Simulation summary

Compound	Symmetry	Case	Theory	Result
BiCmV2O8	I-4m2	-	r2SCAN	effective density of states in the valence band at room temperature 3e+20 per cm³; E(VB) − E(VB−1) in the spin channel of the valence-band maximum 0.02 eV; depth of the opposite-spin valence-band top below the VBM 0.49 eV
Ba3Ta2S7	I4/mmm	-	r2SCAN+rVV10	Bader partial charge averaged over Ba sites 1.51 e; Bader partial charge averaged over Ta sites 2.04 e; Bader partial charge averaged over S sites -1.23 e
C3H8N4O2	P2_1/c	-	r2SCAN+rVV10	occupation n_2p per C atom 2.7; centroid of the occupied C 2p PDOS (E_VBM = 0) -4.75 eV; occupation n_1s per H atom 0.6; centroid of the occupied H 1s PDOS (E_VBM = 0) -5.48 eV; occupation n_2p per O atom 4.5; centroid of the occupied O 2p PDOS (E_VBM = 0) -3.03 eV
Sc3Pd4Zn	R-3m	-	r2SCAN	λ_dip (reflectance) 440 nm; reflectivity at the dip 26 %
Ca4BiAsN	I4mm	-	r2SCAN+rVV10	occupation n_6s per Bi atom 1.8; EF-referenced center of mass of the occupied Bi 6s partial DOS -9.79 eV; occupation n_6p per Bi atom 4.7; EF-referenced center of mass of the occupied Bi 6p partial DOS -1.06 eV; occupation n_4s per As atom 1.8; EF-referenced center of mass of the occupied As 4s partial DOS -9.15 eV
C13H15N3O3	Cc	-	r2SCAN+rVV10	occupation n_2p per C atom 2.7; centroid of the occupied C 2p PDOS (E_VBM = 0) -4.97 eV; occupation n_1s per H atom 0.6; centroid of the occupied H 1s PDOS (E_VBM = 0) -5.85 eV; occupation n_2p per O atom 4.7; centroid of the occupied O 2p PDOS (E_VBM = 0) -4.23 eV
Sr2Zn2Ga	C2/c	-	r2SCAN	ħω_p (intraband, unscreened) 2.79 eV; smallest eigenvalue of the unscreened plasma frequency tensor 2.18 eV; lowest plasmon energy 10.66 eV; plasmonic figure of merit −ε′/ε″ at 633 nm 0.62; total solar absorptance of an opaque surface 37 %; visible light transmittance of a 10 nm film 33 %
LaPd4In8	I4/mmm	-	r2SCAN	ε″ (interband, 0.5 eV) 62; ε″ (interband, 0.75 eV) 42; ε″ (interband, 1 eV) 37; ε″ (interband, 1.25 eV) 33; ε″ (interband, 1.5 eV) 32; ε″ (interband, 2 eV) 21
Hf5MnSn2	I4/mcm	-	r2SCAN+SOC	magneto-crystalline anisotropy energy density K_MCA -1.78 MJ/m³; E_MCA -1.9 meV per magnetic atom
Sr6N3Br2Cl	P-3m1	-	r2SCAN	r2SCAN band gap without spin-orbit coupling 2.26 eV
Cs2Cu3MnF12	R-3m	-	r2SCAN+U	occupation n_5p per Cs atom 6.0; centroid of the occupied Cs 5p PDOS (E_VBM = 0) -5.56 eV; occupation n_3d per Cu atom 9.1; centroid of the occupied Cu 3d PDOS (E_VBM = 0) -2.53 eV; occupation n_3d per Mn atom 4.6; centroid of the occupied Mn 3d PDOS (E_VBM = 0) -4.37 eV
SmSnF7	P2_1/c	119Sn Mössbauer spectroscopy	r2SCAN	Sn isomer shift δ (vs. CaSnO3 or SnO2) -0.38 mm/s; tin quadrupole splitting Δ 0.11 mm/s; electric field gradient Vzz at Sn -1.28 ×10²¹ V/m²; asymmetry parameter of the electric field gradient at Sn 0.32
Tl2Ag2NpSe4	C2/m	-	r2SCAN+rVV10	enthalpy of formation -0.79 eV/atom
C16H8O9Sn3	P-1	-	r2SCAN+rVV10	occupation n_2p per C atom 2.5; centroid of the occupied C 2p PDOS (E_VBM = 0) -5.22 eV; occupation n_2p per O atom 4.7; centroid of the occupied O 2p PDOS (E_VBM = 0) -3.97 eV
C17H13NO4Ti	P2_1	-	r2SCAN+rVV10	electric field gradient Vzz at N -5.87 ×10²¹ V/m²; asymmetry parameter of the electric field gradient at N 0.23; absolute value of the nuclear quadrupole coupling constant of nitrogen 2.90 MHz; highest-frequency N NQR line 2.34 MHz; electric field gradient Vzz at Ti 2.26 ×10²¹ V/m²; asymmetry parameter of the electric field gradient at Ti 0.32
TiCo2Ni6	C2/m	-	r2SCAN	Bader partial charge averaged over Ti sites 1.42 e; Bader partial charge averaged over Co sites -0.03 e; Bader partial charge averaged over Ni sites -0.23 e